SrCa3Mg [Pm-3m], Zn substituting for Mg, 1 in 6 | r2SCAN+rVV10 | energy of substitution -0.02 eV
Sb2Se2Te [#160], P dopant on a Se site (6-fold site), 1 out of 14 | GAM (remark: doubtful: it includes the strain energy of another functional's geometry) | energy of substitution 1.49 eV
SrLa3Zn2 [#123], Mg dopant on a Zn site, 1 out of 8 | PBEsol | energy of substitution 0.49 eV
Ti5Co2 [#2], Sc dopant on a Ti site (12-fold site), 1 out of 20 | r²SCAN | energy of substitution 0.70 eV
Mo3VSeTe7 [#156], As dopant on a Te site (site 6 of 7), 1 out of 21 | rVV10 | energy of substitution 0.63 eV
ScHf2Cu9 [C2/m], Pd substituting for Cu (site 3 of 3), 1 in 27 | PBEsol | energy of substitution -0.76 eV
SrLa2SnO6 [P21/c], Nb substituting for Sn, 1 in 4 | PBEsol | energy of substitution -2.65 eV
AlB2P2As [#5], Se dopant on a P site (next to 2 Al and 2 B), 1 out of 12 | r²SCAN | energy of substitution 0.57 eV
Al7P4As3 [R3], Ge substituting for P (site 2 of 2), 1 in 12 | r2SCAN+SOC | energy of substitution 2.62 eV
MgScAg2F7 [Imm2], Br substituting for F (site 1 of 6), 1 in 28 | LDA (remark: doubtful: it includes the strain energy of another functional's geometry) | energy of substitution 2.40 eV
B4PAsSb2 [#25], S dopant on an As site, 1 out of 8 | PBEsol (remark: doubtful) | energy of substitution 0.83 eV
Cr3Si-type Nb3Si, Ru dopant on a Nb site, 1 out of 24 | SG4 (remark: doubtful: it includes the strain energy of another functional's geometry) | energy of substitution -0.78 eV
Rh5Ge7 [#107], As dopant on a Ge site (site 1 of 3), 1 out of 21 | r²SCAN | energy of substitution -0.26 eV
Mo2GaC MAX phase, Co dopant on a Ga site, 1 out of 8 | PET-OMat-S (machine-learned potential) | energy of substitution 1.23 eV
In4GaAl2P7 [#44], Se dopant on a P site (site 3 of 7), 1 out of 14 | r²SCAN | energy of substitution 0.62 eV
Cu3SbS4 [#215], Pt dopant on a Cu site, 1 out of 12 | PBEsol | energy of substitution 1.08 eV
FeCoP4 [#10], C dopant on a P site (next to 2 Co, 1 Fe and 1 P), 1 out of 16 | PBEsol | energy of substitution 3.12 eV
A15 V3Pd, Na dopant on a vanadium site, 1 out of 24 | r²SCAN | energy of substitution 2.83 eV
theta-TaN [P-6m2], Mo substituting for Ta, 1 in 18 | MS1 (remark: doubtful: it includes the strain energy of another functional's geometry) | energy of substitution 1.55 eV
Ag2Zn7 [P-31m], Ni substituting for Ag, 1 in 6 | PET-OMat-S (machine-learned potential) | energy of substitution -0.23 eV
ScZrS [P4/nmm], Mo substituting for Sc, 1 in 8 | r²SCAN | energy of substitution 3.16 eV
Ca3Rh8In [#160], Pd dopant on a Rh site (site 2 of 4), 1 out of 32 | BEEF-vdW (remark: doubtful: it includes the strain energy of another functional's geometry) | energy of substitution -0.38 eV
PdPt2NiGe2 [#156], Au dopant on a Pt site (next to 4 Ge, 3 Pd and 3 Pt), 1 out of 12 | MACE-MPA-0 (machine-learned potential) | energy of substitution 1.03 eV
TaPt9Ga2 [#123], Si dopant on a Ga site, 1 out of 8 | PBEsol | energy of substitution 0.28 eV